DFT results

According to hybrid DFT (HSE06), vaterite-type yttrium borate (space group C2/c) (temperature: 300) has a lattice thermal conductivity along the most conductive direction at 300 K from the Boltzmann transport equation with HSE06 of 7.97 W/mK, an isotropic average of κl at 300 K in the absence of isotopic disorder (HSE06 Boltzmann transport calculation) of 6.54 W/mK, a 4-phonon scattering normalised by total scattering for heat-transporting modes at 300 K (phonon Boltzmann equation, HSE06 hybrid DFT) of 4.0 %, a MFP below which phonons contribute 50% of κ_lat at 300 K (HSE06, BTE) of 63.5 nm, a HSE06 lattice thermal conductivity in the a direction at 300 K from the phonon BTE of 5.97 W/mK and a phononic thermal conductivity κph parallel to the crystallographic b axis at 300 K from the BTE at the HSE06 level of 5.64 W/mK.